Relaxed structures from a DFT study of a neutral In atom on Si's site in clean Si(001)-2×1, strained by +3.0% in its plane

They can include metastable forms and reference structures, such as a clean host or a free molecule. Learned potentials proposed many of the starting structures, and made any amorphous part.

A slab (H32InSi223, net moment 1 μB), relaxed in r2SCAN+rVV10 with the first 64 atoms held:
256
Lattice="15.836 0 0 0 15.836 0 0 0 30" pbc="T T F"
H 1.154 1.98 6
H 2.805 1.98 6
H 5.113 1.98 6
H 6.764 1.98 6
H 9.072 1.98 6
H 10.723 1.98 6
H 13.031 1.98 6
H 14.682 1.98 6
H 1.154 5.939 6
H 2.805 5.939 6
H 5.113 5.939 6
H 6.764 5.939 6
H 9.072 5.939 6
H 10.723 5.939 6
H 13.031 5.939 6
H 14.682 5.939 6
H 1.154 9.898 6
H 2.805 9.898 6
H 5.113 9.898 6
H 6.764 9.898 6
H 9.072 9.898 6
H 10.723 9.898 6
H 13.031 9.898 6
H 14.682 9.898 6
H 1.154 13.857 6
H 2.805 13.857 6
H 5.113 13.857 6
H 6.764 13.857 6
H 9.072 13.857 6
H 10.723 13.857 6
H 13.031 13.857 6
H 14.682 13.857 6
Si 0 1.98 6.942
Si 3.959 1.98 6.942
Si 7.918 1.98 6.942
Si 11.877 1.98 6.942
Si 0 5.939 6.942
Si 3.959 5.939 6.942
Si 7.918 5.939 6.942
Si 11.877 5.939 6.942
Si 0 9.898 6.942
Si 3.959 9.898 6.942
Si 7.918 9.898 6.942
Si 11.877 9.898 6.942
Si 0 13.857 6.942
Si 3.959 13.857 6.942
Si 7.918 13.857 6.942
Si 11.877 13.857 6.942
Si 0 0 8.273
Si 3.959 0 8.273
Si 7.918 0 8.273
Si 11.877 0 8.273
Si 0 3.959 8.273
Si 3.959 3.959 8.273
Si 7.918 3.959 8.273
Si 11.877 3.959 8.273
Si 0 7.918 8.273
Si 3.959 7.918 8.273
Si 7.918 7.918 8.273
Si 11.877 7.918 8.273
Si 0 11.877 8.273
Si 3.959 11.877 8.273
Si 7.918 11.877 8.273
Si 11.877 11.877 8.273
Si 1.979 0.001 9.598
Si 5.939 0.001 9.604
Si 9.897 0.001 9.597
Si 13.856 0.002 9.603
Si 1.98 3.959 9.599
Si 5.939 3.959 9.604
Si 9.898 3.959 9.597
Si 13.856 3.959 9.604
Si 1.979 7.918 9.598
Si 5.939 7.917 9.604
Si 9.897 7.917 9.597
Si 13.856 7.917 9.604
Si 1.98 11.877 9.599
Si 5.939 11.876 9.604
Si 9.898 11.877 9.598
Si 13.856 11.875 9.603
Si 1.98 1.98 10.925
Si 5.939 1.98 10.935
Si 9.897 1.98 10.923
Si 13.856 1.981 10.936
Si 1.98 5.938 10.924
Si 5.939 5.938 10.935
Si 9.897 5.938 10.923
Si 13.856 5.938 10.935
Si 1.98 9.897 10.924
Si 5.939 9.896 10.934
Si 9.897 9.897 10.923
Si 13.856 9.896 10.935
Si 1.979 13.857 10.923
Si 5.939 13.857 10.932
Si 9.898 13.857 10.922
Si 13.856 13.857 10.927
Si 0.007 1.981 12.259
Si 3.953 1.981 12.258
Si 7.925 1.981 12.258
Si 11.868 1.981 12.258
Si 0.007 5.938 12.258
Si 3.953 5.938 12.258
Si 7.925 5.937 12.258
Si 11.869 5.938 12.257
Si 0.007 9.895 12.258
Si 3.953 9.896 12.257
Si 7.925 9.895 12.257
Si 11.869 9.896 12.257
Si 0.002 13.857 12.251
Si 3.954 13.857 12.255
Si 7.925 13.857 12.255
Si 11.874 13.857 12.251
Si 3.954 0.001 13.584
Si 7.93 0 13.583
Si 0.008 3.96 13.589
Si 3.948 3.96 13.589
Si 7.924 3.959 13.589
Si 11.862 3.961 13.588
Si 0.012 7.916 13.588
Si 3.954 7.917 13.587
Si 7.93 7.916 13.587
Si 11.867 7.916 13.588
Si 0.004 11.879 13.58
Si 3.949 11.878 13.582
Si 7.925 11.877 13.581
Si 11.868 11.88 13.579
Si 0.008 15.833 13.582
Si 11.872 15.834 13.581
Si 5.945 0.002 14.893
Si 13.857 0.004 14.894
Si 1.978 3.961 14.941
Si 5.935 3.961 14.897
Si 9.892 3.96 14.942
Si 13.852 3.961 14.893
Si 1.984 7.916 14.937
Si 5.944 7.915 14.895
Si 9.898 7.915 14.941
Si 13.857 7.915 14.894
Si 1.973 11.882 14.925
Si 5.937 11.876 14.89
Si 9.898 11.881 14.925
Si 13.852 11.873 14.89
Si 1.98 15.833 14.925
Si 9.904 15.831 14.929
Si 5.938 1.981 16.214
Si 13.856 1.986 16.216
Si 5.937 5.938 16.221
Si 13.854 5.937 16.216
Si 5.941 9.897 16.208
Si 13.854 9.894 16.213
Si 5.942 13.856 16.209
Si 13.856 13.855 16.204
Si 1.974 1.97 16.263
Si 9.903 1.97 16.266
Si 1.987 5.94 16.284
Si 9.888 5.938 16.289
Si 1.974 9.906 16.259
Si 9.902 9.907 16.263
Si 1.987 13.859 16.267
Si 9.892 13.854 16.27
Si 3.983 9.902 17.549
Si 3.979 1.974 17.56
Si 7.897 1.973 17.561
Si 11.909 1.985 17.575
Si 15.805 1.986 17.571
Si 3.999 5.941 17.591
Si 7.874 5.939 17.594
Si 11.908 5.937 17.578
Si 15.802 5.939 17.572
Si 7.898 9.905 17.558
Si 11.905 9.892 17.572
Si 15.804 9.891 17.565
Si 4.001 13.859 17.571
Si 7.882 13.852 17.578
Si 11.906 13.85 17.559
Si 15.807 13.861 17.555
Si 3.993 0.002 18.903
Si 7.849 -0.002 18.902
Si 15.78 0 18.887
Si 4.011 3.936 18.894
Si 7.885 3.934 18.901
Si 11.935 3.964 18.918
Si 15.823 3.966 18.904
Si 3.987 7.948 18.892
Si 7.849 7.946 18.895
Si 11.896 7.914 18.91
Si 15.781 7.914 18.903
Si 4.03 11.873 18.887
Si 7.881 11.87 18.912
Si 11.936 11.875 18.895
Si 15.816 11.881 18.874
Si 11.907 15.829 18.883
Si 1.96 0.001 20.121
Si 9.879 -0.002 20.106
Si 1.963 7.917 20.138
Si 9.862 7.896 20.14
Si 2.009 11.875 20.097
Si 9.917 11.865 20.134
Si 2.006 3.983 20.154
Si 9.91 3.972 20.154
Si 5.948 3.861 20.286
Si 13.891 3.959 20.329
Si 13.835 7.922 20.329
Si 5.913 8.027 20.292
Si 13.891 11.886 20.299
Si 13.836 15.82 20.308
Si 5.95 11.886 20.354
Si 5.916 15.816 20.357
Si 1.95 1.989 21.418
Si 9.922 1.963 21.41
Si 1.968 9.909 21.395
Si 9.913 9.872 21.428
Si 1.982 13.849 21.387
Si 9.91 13.866 21.406
Si 9.921 5.945 21.495
Si 1.942 5.953 21.483
Si 5.923 1.959 21.703
Si 13.874 1.956 21.669
Si 13.878 5.942 21.703
Si 5.893 9.923 21.724
Si 13.888 9.926 21.67
Si 5.899 13.847 21.715
Si 13.884 13.846 21.686
In 5.912 5.943 21.806
Si 0.088 1.862 22.899
Si 3.82 2.014 22.922
Si 8.04 1.984 22.903
Si 11.816 2.061 22.884
Si 11.833 5.833 22.924
Si 0.076 6.051 22.94
Si 0.105 9.829 22.904
Si 8.016 9.847 22.921
Si 11.825 10.007 22.882
Si 3.81 13.731 22.936
Si 11.796 13.758 22.888
Si 0.13 13.929 22.898
Si 8.01 13.89 22.889
Si 3.781 9.983 22.951
Si 3.704 5.926 23.098
Si 8.129 5.98 23.101
Si 1.007 11.874 23.62
Si 8.974 11.873 23.596
Si 2.906 15.791 23.603
Si 11.048 15.831 23.642
Si 9.086 3.958 23.7
Si 11.136 7.939 23.681
Si 2.786 7.973 23.72
Si 0.69 3.936 23.791
Si 8.768 0.01 23.957
Si 2.957 3.925 24.034
Si 8.878 7.962 24.067
Si 11.196 11.878 24.217
Si 0.687 15.813 24.244
Si 11.315 3.922 24.267
Si 0.556 7.968 24.309
Si 3.225 11.868 24.323

A slab (H32InSi223, net moment 1 μB), relaxed in r2SCAN+rVV10 with the first 64 atoms held:
256
Lattice="15.836 0 0 0 15.836 0 0 0 30" pbc="T T F"
H 1.154 1.98 6
H 2.805 1.98 6
H 5.113 1.98 6
H 6.764 1.98 6
H 9.072 1.98 6
H 10.723 1.98 6
H 13.031 1.98 6
H 14.682 1.98 6
H 1.154 5.939 6
H 2.805 5.939 6
H 5.113 5.939 6
H 6.764 5.939 6
H 9.072 5.939 6
H 10.723 5.939 6
H 13.031 5.939 6
H 14.682 5.939 6
H 1.154 9.898 6
H 2.805 9.898 6
H 5.113 9.898 6
H 6.764 9.898 6
H 9.072 9.898 6
H 10.723 9.898 6
H 13.031 9.898 6
H 14.682 9.898 6
H 1.154 13.857 6
H 2.805 13.857 6
H 5.113 13.857 6
H 6.764 13.857 6
H 9.072 13.857 6
H 10.723 13.857 6
H 13.031 13.857 6
H 14.682 13.857 6
Si 0 1.98 6.942
Si 3.959 1.98 6.942
Si 7.918 1.98 6.942
Si 11.877 1.98 6.942
Si 0 5.939 6.942
Si 3.959 5.939 6.942
Si 7.918 5.939 6.942
Si 11.877 5.939 6.942
Si 0 9.898 6.942
Si 3.959 9.898 6.942
Si 7.918 9.898 6.942
Si 11.877 9.898 6.942
Si 0 13.857 6.942
Si 3.959 13.857 6.942
Si 7.918 13.857 6.942
Si 11.877 13.857 6.942
Si 0 0 8.273
Si 3.959 0 8.273
Si 7.918 0 8.273
Si 11.877 0 8.273
Si 0 3.959 8.273
Si 3.959 3.959 8.273
Si 7.918 3.959 8.273
Si 11.877 3.959 8.273
Si 0 7.918 8.273
Si 3.959 7.918 8.273
Si 7.918 7.918 8.273
Si 11.877 7.918 8.273
Si 0 11.877 8.273
Si 3.959 11.877 8.273
Si 7.918 11.877 8.273
Si 11.877 11.877 8.273
Si 1.98 0.002 9.595
Si 5.938 0 9.605
Si 9.898 0.001 9.597
Si 13.857 0 9.604
Si 1.979 3.959 9.596
Si 5.938 3.959 9.605
Si 9.897 3.959 9.597
Si 13.857 3.959 9.604
Si 1.98 7.917 9.596
Si 5.938 7.918 9.605
Si 9.898 7.917 9.598
Si 13.857 7.918 9.605
Si 1.979 11.876 9.596
Si 5.938 11.877 9.605
Si 9.897 11.877 9.597
Si 13.857 11.877 9.605
Si 1.98 1.981 10.921
Si 5.938 1.98 10.935
Si 9.897 1.98 10.923
Si 13.857 1.98 10.935
Si 1.979 5.938 10.921
Si 5.938 5.938 10.936
Si 9.897 5.938 10.924
Si 13.857 5.938 10.936
Si 1.979 9.896 10.921
Si 5.938 9.897 10.936
Si 9.897 9.897 10.923
Si 13.857 9.897 10.936
Si 1.98 13.859 10.916
Si 5.938 13.857 10.936
Si 9.898 13.857 10.921
Si 13.857 13.857 10.936
Si 0.009 1.98 12.256
Si 3.95 1.981 12.257
Si 7.925 1.98 12.258
Si 11.87 1.981 12.257
Si 0.009 5.937 12.257
Si 3.949 5.938 12.257
Si 7.925 5.937 12.259
Si 11.87 5.938 12.258
Si 0.009 9.896 12.257
Si 3.95 9.896 12.257
Si 7.926 9.896 12.258
Si 11.87 9.897 12.257
Si 0.012 13.86 12.252
Si 3.948 13.857 12.253
Si 7.927 13.857 12.257
Si 11.869 13.858 12.257
Si 0.011 0.001 13.584
Si 3.942 0 13.581
Si 7.926 0.001 13.586
Si 11.863 0.002 13.585
Si 0.015 3.958 13.586
Si 3.949 3.96 13.587
Si 7.928 3.958 13.588
Si 11.87 3.959 13.588
Si 0.01 7.915 13.586
Si 3.945 7.916 13.585
Si 7.926 7.916 13.588
Si 11.864 7.918 13.586
Si 0.021 11.88 13.577
Si 3.946 11.878 13.581
Si 7.931 11.877 13.584
Si 11.87 11.878 13.584
Si 1.976 0 14.94
Si 9.895 0.004 14.94
Si 13.855 0.003 14.884
Si 1.981 3.956 14.942
Si 5.937 3.959 14.893
Si 9.899 3.958 14.939
Si 13.864 3.958 14.891
Si 1.977 7.915 14.942
Si 5.933 7.916 14.889
Si 9.896 7.917 14.941
Si 13.854 7.916 14.889
Si 1.983 11.874 14.942
Si 5.937 11.879 14.879
Si 9.901 11.875 14.938
Si 13.87 11.886 14.876
Si 5.93 15.834 14.882
Si 5.928 1.973 16.202
Si 13.857 1.978 16.208
Si 5.938 5.939 16.214
Si 13.855 5.937 16.211
Si 5.933 9.902 16.194
Si 13.873 9.909 16.186
Si 5.933 13.856 16.198
Si 13.863 13.861 16.2
Si 1.977 1.977 16.284
Si 9.894 1.984 16.284
Si 1.979 5.935 16.283
Si 9.897 5.935 16.279
Si 1.983 9.892 16.284
Si 9.9 9.895 16.28
Si 1.98 13.856 16.28
Si 9.898 13.858 16.274
Si 11.942 9.909 17.544
Si 3.994 1.971 17.579
Si 7.866 1.98 17.564
Si 11.917 1.988 17.574
Si 15.794 1.974 17.577
Si 3.995 5.932 17.579
Si 7.883 5.938 17.576
Si 11.912 5.932 17.574
Si 15.797 5.937 17.576
Si 4.004 9.891 17.573
Si 7.867 9.899 17.557
Si 15.797 9.895 17.572
Si 3.998 13.853 17.571
Si 7.874 13.857 17.558
Si 11.922 13.864 17.559
Si 15.798 13.858 17.572
Si 7.87 -0.002 18.887
Si 11.938 0.006 18.891
Si 3.992 3.95 18.908
Si 7.834 3.956 18.899
Si 11.9 3.96 18.923
Si 15.76 3.956 18.9
Si 4.034 7.912 18.908
Si 7.889 7.927 18.889
Si 11.973 7.932 18.859
Si 15.806 7.916 18.91
Si 3.998 11.872 18.896
Si 7.847 11.878 18.883
Si 11.922 11.884 18.881
Si 15.775 11.877 18.896
Si 4.021 15.824 18.91
Si 15.8 15.83 18.912
Si 9.955 8.056 20.02
Si 1.95 3.947 20.107
Si 9.847 3.862 20.101
Si 2.007 7.92 20.128
Si 1.964 11.873 20.111
Si 9.883 11.924 20.08
Si 1.999 15.829 20.136
Si 9.904 15.82 20.093
Si 13.864 0.004 20.339
Si 13.873 7.898 20.344
Si 5.923 11.874 20.335
Si 13.839 11.88 20.332
Si 5.962 15.833 20.343
Si 5.912 3.948 20.36
Si 13.834 3.948 20.358
Si 5.972 7.897 20.353
Si 9.898 9.965 21.34
Si 9.885 1.922 21.393
Si 1.972 1.981 21.413
Si 1.979 5.925 21.385
Si 2.002 9.912 21.418
Si 1.995 13.832 21.42
Si 9.89 13.866 21.39
In 9.906 6.018 21.551
Si 5.937 1.969 21.732
Si 13.85 1.973 21.733
Si 5.952 9.885 21.697
Si 13.85 9.887 21.689
Si 5.955 13.851 21.712
Si 13.823 13.86 21.707
Si 5.868 5.92 21.757
Si 13.941 5.92 21.75
Si 8.067 9.92 22.844
Si 3.833 1.886 22.922
Si 11.728 1.904 22.89
Si 8.04 2.037 22.934
Si 0.117 2.076 22.929
Si 0.181 5.818 22.922
Si 3.785 6.014 22.914
Si 3.871 9.8 22.911
Si 11.752 9.835 22.871
Si 0.097 9.899 22.895
Si 8.048 13.731 22.911
Si 0.085 13.847 22.891
Si 3.865 13.948 22.911
Si 11.731 13.958 22.915
Si 7.756 5.783 23.218
Si 12.081 5.9 23.252
Si 1.025 0.028 23.614
Si 2.94 3.94 23.62
Si 1.039 7.884 23.617
Si 10.847 11.874 23.625
Si 8.918 15.809 23.634
Si 10.936 3.981 23.717
Si 8.703 7.796 23.717
Si 3.175 11.874 23.722
Si 11.047 7.851 23.976
Si 0.832 11.876 23.96
Si 8.622 11.809 24.236
Si 11.146 0.015 24.269
Si 0.721 3.943 24.299
Si 8.635 3.894 24.341
Si 3.26 7.914 24.268
Si 3.251 15.831 24.267

A slab (H32InSi223, net moment 1 μB), relaxed in r2SCAN+rVV10 with the first 64 atoms held:
256
Lattice="15.836 0 0 0 15.836 0 0 0 30" pbc="T T F"
H 1.154 1.98 6
H 2.805 1.98 6
H 5.113 1.98 6
H 6.764 1.98 6
H 9.072 1.98 6
H 10.723 1.98 6
H 13.031 1.98 6
H 14.682 1.98 6
H 1.154 5.939 6
H 2.805 5.939 6
H 5.113 5.939 6
H 6.764 5.939 6
H 9.072 5.939 6
H 10.723 5.939 6
H 13.031 5.939 6
H 14.682 5.939 6
H 1.154 9.898 6
H 2.805 9.898 6
H 5.113 9.898 6
H 6.764 9.898 6
H 9.072 9.898 6
H 10.723 9.898 6
H 13.031 9.898 6
H 14.682 9.898 6
H 1.154 13.857 6
H 2.805 13.857 6
H 5.113 13.857 6
H 6.764 13.857 6
H 9.072 13.857 6
H 10.723 13.857 6
H 13.031 13.857 6
H 14.682 13.857 6
Si 0 1.98 6.942
Si 3.959 1.98 6.942
Si 7.918 1.98 6.942
Si 11.877 1.98 6.942
Si 0 5.939 6.942
Si 3.959 5.939 6.942
Si 7.918 5.939 6.942
Si 11.877 5.939 6.942
Si 0 9.898 6.942
Si 3.959 9.898 6.942
Si 7.918 9.898 6.942
Si 11.877 9.898 6.942
Si 0 13.857 6.942
Si 3.959 13.857 6.942
Si 7.918 13.857 6.942
Si 11.877 13.857 6.942
Si 0 0 8.273
Si 3.959 0 8.273
Si 7.918 0 8.273
Si 11.877 0 8.273
Si 0 3.959 8.273
Si 3.959 3.959 8.273
Si 7.918 3.959 8.273
Si 11.877 3.959 8.273
Si 0 7.918 8.273
Si 3.959 7.918 8.273
Si 7.918 7.918 8.273
Si 11.877 7.918 8.273
Si 0 11.877 8.273
Si 3.959 11.877 8.273
Si 7.918 11.877 8.273
Si 11.877 11.877 8.273
Si 1.979 0 9.597
Si 5.938 0 9.605
Si 9.897 0 9.597
Si 13.856 0 9.605
Si 1.98 3.96 9.597
Si 5.939 3.96 9.605
Si 9.898 3.959 9.597
Si 13.856 3.96 9.605
Si 1.979 7.918 9.596
Si 5.939 7.918 9.605
Si 9.897 7.918 9.597
Si 13.856 7.918 9.605
Si 1.98 11.875 9.595
Si 5.939 11.877 9.605
Si 9.898 11.877 9.596
Si 13.856 11.877 9.605
Si 1.979 1.981 10.922
Si 5.938 1.98 10.936
Si 9.897 1.98 10.922
Si 13.856 1.98 10.936
Si 1.98 5.939 10.922
Si 5.939 5.939 10.937
Si 9.897 5.939 10.922
Si 13.856 5.939 10.936
Si 1.98 9.896 10.921
Si 5.939 9.897 10.936
Si 9.897 9.897 10.922
Si 13.856 9.897 10.936
Si 1.98 13.854 10.917
Si 5.939 13.856 10.936
Si 9.897 13.856 10.921
Si 13.857 13.856 10.936
Si 0.008 1.981 12.257
Si 3.95 1.982 12.257
Si 7.926 1.981 12.258
Si 11.868 1.98 12.257
Si 0.009 5.939 12.257
Si 3.95 5.941 12.257
Si 7.927 5.939 12.258
Si 11.868 5.94 12.258
Si 0.009 9.897 12.256
Si 3.951 9.897 12.256
Si 7.927 9.897 12.257
Si 11.868 9.897 12.257
Si 0.012 13.853 12.252
Si 3.948 13.855 12.254
Si 7.927 13.855 12.257
Si 11.867 13.856 12.256
Si 3.945 -0.001 13.58
Si 7.932 0 13.583
Si 11.868 -0.001 13.584
Si 0.009 3.961 13.587
Si 3.945 3.963 13.586
Si 7.926 3.96 13.588
Si 11.862 3.96 13.586
Si 0.015 7.919 13.585
Si 3.95 7.919 13.587
Si 7.933 7.919 13.586
Si 11.868 7.919 13.588
Si 0.011 11.876 13.583
Si 3.943 11.876 13.583
Si 7.927 11.876 13.586
Si 11.862 11.876 13.585
Si 0.02 15.832 13.578
Si 1.982 0.003 14.941
Si 9.9 0.001 14.94
Si 1.977 3.964 14.942
Si 5.934 3.962 14.89
Si 9.895 3.96 14.943
Si 13.852 3.959 14.887
Si 1.982 7.922 14.942
Si 5.943 7.919 14.889
Si 9.9 7.92 14.943
Si 13.861 7.919 14.888
Si 1.977 11.878 14.94
Si 5.934 11.877 14.885
Si 9.894 11.874 14.943
Si 13.854 11.876 14.882
Si 5.936 15.831 14.876
Si 13.867 15.825 14.874
Si 5.927 1.971 16.19
Si 13.87 1.966 16.184
Si 5.94 5.943 16.21
Si 13.856 5.941 16.207
Si 5.937 9.899 16.205
Si 13.86 9.9 16.203
Si 5.931 13.857 16.198
Si 13.86 13.851 16.2
Si 1.98 1.986 16.283
Si 9.897 1.981 16.283
Si 1.98 5.944 16.282
Si 9.897 5.941 16.283
Si 1.979 9.9 16.284
Si 9.897 9.895 16.29
Si 1.979 13.858 16.279
Si 9.895 13.856 16.278
Si 11.94 1.961 17.546
Si 4.001 1.984 17.573
Si 7.858 1.972 17.554
Si 15.793 1.984 17.569
Si 4 5.949 17.574
Si 7.881 5.939 17.578
Si 11.916 5.94 17.574
Si 15.795 5.945 17.572
Si 4.002 9.905 17.573
Si 7.873 9.898 17.579
Si 11.923 9.899 17.575
Si 15.793 9.906 17.574
Si 11.92 13.85 17.563
Si 3.996 13.863 17.57
Si 7.869 13.856 17.561
Si 15.796 13.855 17.569
Si 3.987 0.006 18.901
Si 15.77 0.001 18.89
Si 7.87 3.945 18.882
Si 11.98 3.938 18.863
Si 4.035 3.97 18.898
Si 15.808 3.967 18.9
Si 3.992 7.929 18.904
Si 7.841 7.915 18.916
Si 11.921 7.916 18.915
Si 15.767 7.925 18.898
Si 4.024 11.886 18.899
Si 7.867 11.884 18.9
Si 11.947 11.878 18.904
Si 15.801 11.882 18.908
Si 7.833 15.833 18.888
Si 11.92 15.826 18.89
Si 9.941 3.796 19.99
Si 1.95 0.004 20.112
Si 2.009 3.96 20.108
Si 1.954 7.934 20.11
Si 9.877 8.024 20.098
Si 2.005 11.884 20.116
Si 9.907 11.901 20.099
Si 9.87 15.778 20.081
Si 5.908 0.005 20.345
Si 5.951 11.894 20.35
Si 13.841 15.829 20.333
Si 5.961 3.972 20.36
Si 13.884 3.968 20.351
Si 5.907 7.935 20.367
Si 13.842 7.937 20.359
Si 13.877 11.888 20.354
Si 9.878 1.906 21.33
Si 1.98 1.984 21.399
Si 1.981 5.947 21.374
Si 1.974 9.907 21.407
Si 9.897 9.959 21.4
Si 9.886 13.848 21.413
Si 1.976 13.863 21.402
In 9.943 5.835 21.517
Si 5.917 1.989 21.716
Si 13.902 1.978 21.696
Si 13.966 5.957 21.741
Si 5.912 9.92 21.732
Si 13.867 9.913 21.737
Si 5.919 13.87 21.732
Si 13.866 13.868 21.733
Si 5.835 5.957 21.755
Si 11.773 2.015 22.823
Si 0.143 1.884 22.929
Si 8.049 1.954 22.852
Si 3.823 2.076 22.922
Si 3.762 5.853 22.926
Si 0.197 6.053 22.923
Si 0.131 9.818 22.932
Si 8.026 9.88 22.91
Si 3.815 10.01 22.936
Si 11.746 10.011 22.903
Si 3.818 13.772 22.927
Si 11.753 13.779 22.919
Si 0.133 13.961 22.927
Si 8.024 13.987 22.923
Si 7.756 6.077 23.171
Si 12.126 6.01 23.281
Si 2.949 0.006 23.623
Si 10.833 0.005 23.628
Si 1.013 3.958 23.62
Si 2.936 7.943 23.628
Si 1.003 11.89 23.626
Si 8.918 11.932 23.646
Si 10.969 4.071 23.677
Si 10.921 7.935 23.67
Si 8.646 4.056 23.806
Si 8.61 0.07 24.241
Si 8.644 7.979 24.211
Si 0.722 0.003 24.299
Si 3.233 3.957 24.289
Si 0.715 7.938 24.306
Si 3.229 11.893 24.299
Si 11.15 11.895 24.279
